DFT results

| crystal | space group | system | theory | remark | result |
|---|---|---|---|---|---|
| SiC | P6$_{3}$mc | N_C at a 90° C-core Shockley partial on the (0001) basal plane, 4H polytype, Burgers vector 1/3⟨1-100⟩, line along ⟨11-20⟩, glide plane (0001), core structure: glide set, with the single-period reconstruction, one defect per 12.3 Å of line | HSE06 on r²SCAN geometries | not checked against measurements | most stable charge state (at the core, Fermi level at mid-gap) 1 e; most stable charge state (in the bulk, Fermi level at mid-gap) 1 e; transition level above the bulk valence band (+1/0, at the core) 1.64 eV; transition level above the bulk valence band (0/-1, at the core) 1.85 eV |
| reaction Ir(EtCp)(chd)* → Ir(cyclo[CH2CHCHCHCHCH])(EtCp)* + H* on Ir(100) | - | chd: 1,3-cyclohexadiene | RPBE//rev-vdW-DF2 | an adsorbed state has a lower form, perhaps behind a barrier | activation barrier from the adsorbed reactant 0.73 eV |